Calculations on an O atom (neighbours Ga at 1.84 Å (which has 4 O), Ga at 1.89 Å (3 O), Zn at 1.92 Å (5 O); 2.82 Å from the defect) at an O vacancy (charge +1; the missing O was bonded to 1 In and 3 Ga; nearest metals Ga at 2.0 Å, Ga at 2.3 Å, Ga at 2.4 Å, In at 2.5 Å and Ga at 3.7 Å) in amorphous InGaZnO4 with HSE06 on r²SCAN geometries (remark: not checked against measurements; a learned potential made the glass; it may ionize in a larger cell; this form is never the stable one in HSE06) yield an A_iso(¹⁷O) of -65.7 MHz, a principal ¹⁷O hyperfine coupling constant of smallest magnitude of -57.7 MHz, an intermediate-magnitude principal component of the oxygen-17 hyperfine interaction of -58.2 MHz and a ¹⁷O HFC tensor principal value of greatest magnitude of -81.1 MHz.